- PdCu3 in P63/mmc, neutral Cu vacancy, 24-atom cell, Pd-rich: GGA-PBEsol energy of formation 1.23 eV
- CdIn4P4Se in R3m: GGA-PBEsol volume 25.9 Å³/atom
- Ti3Au5 in P4/mmm: MACE-MPA-0 (machine-learned potential) formation enthalpy -0.39 eV per atom
- YB6 (yttrium hexaboride) in Pm-3m, Re substitutional on Y, on 1 of 8 sublattice sites: r2SCAN meta-GGA substitutional energy 6.43 eV
- Ag2RhCl6 in R-3, freestanding sheet, 1-layer-thick film: r2SCAN+D3(BJ) computed E_g 0.00 eV
- RaBiSbO6 in C2: PET-MAD-S 1.6 (machine-learned potential) volume 17.1 Å³/atom
- WSTe, sheet: DFT-LDA (remark: doubtful) ionization potential 6.02 eV
- (11-20) RbCrF6 surface in R-3, slab thickness = 11.3 Å: GGA-PBEsol work function Φ 7.25 eV
- TiSn4Se10, neutral Se vacancy (site 5 of 5) in a sheet, 30-atom cell: HSE06 hybrid DFT work function Φ 5.06 eV
- MgCdZn2Se4 in Cm: r2SCAN meta-GGA computed E_g 1.80 eV
- Sc2AsS in R-3m, La substitutional on Sc, on 1 of 14 sublattice sites: AM05 DOS near E_F (about ±0.4 eV) 0.405 states/eV per atom
- L21 ZrAu2In, neutral missing In atom, 32 atoms per supercell, pure elements as reference: HSE06 hybrid DFT (remark: doubtful: it includes the strain energy of another functional's geometry) energy of formation 1.08 eV